First-principles data

## Zr2Pd2LiAg [Amm2]
HISS results
remark: doubtful: the cell and its end members may not have kept one structure
energy of mixing from ZrPdAg and ZrPdLi in the I4mm structure: -20.03 meV/atom